First-principles data

1. ordered Mg0.5Cd0.5Cl2 (C2/m), free-standing 2D crystal, thickness 1 layer: DFT (LDA) energy of cleavage 0.2 J/m²
2. chromite (FeCr2O4), neutral Va_Fe, 28 atoms per supercell: HSE03 net spin magnetic moment per cell 10 μB, largest local magnetic moment (spin contribution) 3.831 μB
3. MgMn4O6 (P-1), neutral Va_O (site 3 of 3), 33 atoms per supercell: DFT-PBEsol average displacement of first-nearest-neighbor atoms away from the defect site -0.010 Å, largest displacement magnitude among host-lattice atoms 0.217 Å
4. ZrTaSe4, free-standing 2D crystal: DFT-PBE electron work function 4.9 eV
5. Pb4SSeTe2 (Pmm2), neutral S-on-Te antisite (site 1 of 2), 32-atom cell: DFT-PBE theoretical maximum gap around the Fermi energy 0.420 eV, theoretical energy gap between occupied and unoccupied states 0.420 eV
6. MnNiO2 (P4/mmm), (110) surface, 6.5 Å film: DFT (LDA) (remark: not the ground state) theoretical Eg 0.0 eV
7. Ag2PbGeS4 (Aem2): MACE-MPA-0 (machine-learned potential) formation energy from the elements -0.2 eV per atom [lab value: Ag2PbGeS4 (phase not stated): formation enthalpy -303.6 kJ/mol (298 K, saturated solid solution based on the compound, extrapolated from 240-290 C, EMF)]
8. KCrS2 (R-3m), Sr substituting for K, 14.3% Sr: DFT (r2SCAN) a-axis lattice constant 3.693 Å, unit cell dimension c 20.80 Å, average distance from the impurity site to the 6 nearest atoms 3.014 Å, ΔV_atom/V_atom 0.336 %
9. CsRbPtI6 (F-43m): SCAN (remark: doubtful: it includes the strain energy of another functional's geometry) mixing enthalpy with respect to Fm-3m Cs2PtI6 and Fm-3m Rb2PtI6 0.991 meV atom⁻¹
10. (11-20) ordered In0.5Ga0.5As0.5Sb0.5 surface (P3m1), 4.4 Å thick layer: PBE+D3 (remark: doubtful: it includes the strain energy of another functional's geometry) specific surface energy 0.4 J/m²
11. ordered W0.5Mo0.5S1.5Se0.5 (P3m1), Re_Mo, 1-in-4 replacement: DFT-PBEsol (remark: doubtful: it includes the strain energy of another functional's geometry) substitution energy 1.9 eV
12. GeAsSe, Ga_Ge (site 2 of 2) in a sheet, 1-in-8 replacement: r2SCAN+D3(BJ) largest local magnetic moment (spin contribution) 0.058 μB